PBEsol+DMFT predicts that a neutral Ge monovacancy in W3MoGe2Si6 in C2/m (36-atom cell) has a long-time d-shell moment in the paramagnet (maximum over sites) of 0.085 Bohr magnetons and a maximum equal-time d-shell moment of 1.684 Bohr magnetons.
HISS gives the (001) surface of Mg5Rh4Ga2 in P-1 (14.9 Å film) a theoretical band gap of 0.0 eV.
hybrid DFT (HSE06) gives a C atom occupying a N lattice site (site 1 of 4) in ordered Sc0.5Al0.5N in C2/m (1 in 16) (remark: doubtful: it includes the strain energy of another functional's geometry) a substitution energy E_sub of 4.7 eV.
AM05 gives Zr2Ti3Ni2 in C2/m a DOS near E_F (about ±0.4 eV) of 1.196 states/eV per atom.
hybrid DFT (HSE06) predicts that the (10-11) surface of Ta7Ir6 in R-3m (4.5 Å film) has a workfunction of 4.2 eV.
hybrid DFT (HSE06) gives a (10-10) film of MoVC2 (about 10 Å thick, with Si for the outermost C) a workfunction of 4.9 eV.
HLE17 predicts that Hf2TiO6 in P42/mnm has a reciprocal of the direction-averaged inverse hole effective mass of 2.476 mₑ.
DFT (r2SCAN) predicts that the (110) surface of Sc8AgGa2 in C2/m (4.4 Å film) has a workfunction of 3.2 eV.
r2SCAN+rVV10 predicts that CaNiSb2 in P4/nmm has a DOS near E_F (about ±0.4 eV) of 0.539 states/eV per atom.
hybrid DFT (HSE06) predicts that the (110) surface of RhCo2Al3 in P4/mmm (4.1 Å film) (remark: doubtful) has a workfunction of 4.5 eV.
DFT (r2SCAN) gives the (11-20) surface of rhombohedral BaCeO3 in R-3c (9.4 Å film) a conduction band minimum below the vacuum level of 2.9 eV.
hybrid DFT (HSE06) predicts that a Ge atom occupying an Al lattice site (next to 6 Al and 6 V) in V2Al3 in P4/m (1 in 18) has a substitution energy E_sub of 0.4 eV.